Ga_As⁰ in Al3 As2 Ga2 P3 in #44 (relative to the pure elements, supercell of 30 atoms) was studied in MS2 (remark: doubtful: it includes the strain energy of another functional's geometry), where its E_f equals 3.37 eV.
Within DFT-PBEsol, v_Te⁰ in α-GeTe (tellurium-rich, 32 atoms/cell) is found to have an E_f of 2.16 eV.
V_As⁰ in Al2 As1 P1 in #115 (relative to the pure elements, supercell of 32 atoms) was studied in DFT-PBE, where its E_f equals 3.77 eV.
A neutral Se-on-S antisite in 2H-MoSSe in P63mc (24-atom cell, from the pure elements) was studied in DFT (LDA) (remark: doubtful: it includes the strain energy of another functional's geometry), where its E_f equals 0.58 eV.
V_B⁰ (next to 4 N) in Al1 B2 N2 P1 in #44 (relative to the pure elements, supercell of 30 atoms) was studied in DFT-PBEsol, where its E_f equals -0.57 eV.
Within DFT-PBEsol, H_i⁰ in C1 Ge5 in #119 (germanium-rich, 30 atoms/cell) is found to have an E_f of -0.53 eV.
Within AM05, v_Cs⁰ in Cs1 O2 in #139 (24-atom supercell at -2% equibiaxial strain parallel to (001), Cs-rich growth conditions) (remark: doubtful: it includes the strain energy of another functional's geometry) is found to have an E_f of 3.22 eV.
Within WC, a neutral Au-on-Ni antisite (next to 1 Au, 3 Cu, 6 Ni and 4 Sn) in Ni4AuCuSn2 in R-3m (32-atom cell, from the pure elements) (remark: doubtful: it includes the strain energy of another functional's geometry) is found to have an E_f of 0.70 eV.
Within PET-OMat-S (machine-learned potential), v_N⁰ (site 1 of 2) in Li16 N8 Nb2 O1 in #148 (relative to the pure elements, supercell of 27 atoms) is found to have an E_f of 3.78 eV.
V_Ga⁰ in Ga1 In1 N2 in #115 (relative to the pure elements, supercell of 32 atoms) was studied in PBE+D3(BJ) (remark: doubtful: it includes the strain energy of another functional's geometry), where its E_f equals 7.35 eV.
V_S⁰ (site 3 of 4) in Mo1 S1 Te1 in #156 (relative to the pure elements, supercell of 36 atoms) was studied in r2SCAN+rVV10 (remark: doubtful: it includes the strain energy of another functional's geometry), where its E_f equals 3.11 eV.
A neutral O interstitial in In3GaSe4 in P3m1 (32-atom cell, from the pure elements) was studied in SevenNet-0+D3(BJ) (machine-learned potential), where its E_f equals -0.48 eV.
Cl_i⁰ in As1 Cl3 Sr3 in #221 (relative to the pure elements, supercell of 28 atoms) was studied in PET-OMat-S (machine-learned potential), where its E_f equals -1.74 eV.
Within DFT-PBEsol, v_Al⁰ (next to 8 Al, 3 Nb and 1 Ti) in Al6 Nb1 Ti1 in #12 (relative to the pure elements, supercell of 24 atoms) is found to have an E_f of 2.87 eV.
V_C⁰ (next to 4 Nb and 2 W) in C3 Nb2 W2 in #139 (relative to the pure elements, supercell of 35 atoms) was studied in DFT-PBEsol, where its E_f equals 0.49 eV.
S_Zr⁰ in a sheet of S2 Zr1 (zirconium-rich, 36 atoms/cell) was studied in DFT-PBEsol (remark: doubtful: it includes the strain energy of another functional's geometry), where its E_f equals 8.57 eV.
Within DFT-PBEsol, a neutral Al-on-P antisite (site 1 of 3) in Al4P3As in Pm (32-atom cell, from the pure elements) is found to have an E_f of 4.34 eV.
A neutral Sn vacancy in Sn2GeSi5 in Cmm2 (32-atom cell, from the pure elements) was studied in vdW-DF-cx (remark: doubtful: it includes the strain energy of another functional's geometry), where its E_f equals 1.90 eV.
V_O⁰ (site 1 of 2) in Ge1 Mg2 O6 Ti1 in #146 (relative to the pure elements, supercell of 40 atoms) was studied in MACE-MPA-0 (machine-learned potential), where its E_f equals 4.64 eV.
Ti_Mg⁰ in C2 Co6 Mg1 Ti1 in #123 (relative to the pure elements, supercell of 40 atoms) was studied in DFT (r2SCAN) (remark: doubtful: it includes the strain energy of another functional's geometry), where its E_f equals -0.79 eV.
Within optB88-vdW, a neutral H interstitial in Ge3N4 in I-43d (28-atom cell, Ge-rich) (remark: doubtful: it includes the strain energy of another functional's geometry) is found to have an E_f of 1.50 eV.
Within rVV10, v_Ag⁰ in Ag1 Sb3 Ta2 in #115 (relative to the pure elements, supercell of 24 atoms) (remark: doubtful: it includes the strain energy of another functional's geometry) is found to have an E_f of -0.34 eV.
Within vdW-DF2, Hf_W⁰ in Hf1 O5 W1 in #51 (relative to the pure elements, supercell of 28 atoms) (remark: doubtful: it includes the strain energy of another functional's geometry) is found to have an E_f of -0.08 eV.
V_Bi⁰ in a sheet of Bi1 Sb1 Se1 Te2 (relative to the pure elements, supercell of 35 atoms) was studied in PET-MAD-S 1.6 (machine-learned potential), where its E_f equals 2.15 eV.